Calculated properties

Within DFT-LDA, CdHgZn8S2Te8 [Cm] (remark: doubtful: it includes the strain energy of another functional's geometry) is found to have an energy of mixing from HgZn4STe4 and CdZn4STe4 in the R3m structure of 0.011 meV/atom.